Simulation summary

At the r²SCAN level, a monoclinic lanthanum tin oxide La₃SnO₃(010) slab (space group C2/m) (top layer La₃SnO₃, then La₃SnO₃) shows an isotropic surface stress f (tensile positive) of -0.3 N/m.

At the r²SCAN level, the (110) surface of Ca5Pt3 (space group I4/mcm) (ending in half a plane of Ca2Pt2 over 2 Ca) shows an isotropic surface stress f (tensile positive) of 1.0 N/m.

According to r2SCAN+rVV10, a monoclinic SnGeS₃(010) slab (space group P2₁/c) (top layer S, then Sn) has an isotropic surface stress f (tensile positive) of 0.2 N/m.

At the r²SCAN level, an orthorhombic intermetallic La₃Cu₂Al₃(100) slab (space group Cmcm) (top layer La₃Cu₂Al₃, then La₃Cu₂Al₃) shows an isotropic surface stress f (tensile positive) of 1.8 N/m.